Calculated properties

Formula  Case  Theory  Remark  ⁶⁷Zn quadrupolar coupling constant C_Q [MHz]  Quadrupole asymmetry parameter η
amorphous In-Zn oxide (In:Zn = 5:1)  Zn atom (bonded to 5 O; to 4 O without the defect; 2.60 Å from the defect) at an O vacancy (charge +2; the missing O was bonded to 2 In and 1 Zn; nearest metals Zn at 2.1 Å, In at 2.5 Å, In at 2.5 Å, Zn at 2.6 Å and In at 3.4 Å)  r2SCAN  such values missed their lab check; a learned potential made the glass  -16.0  0.50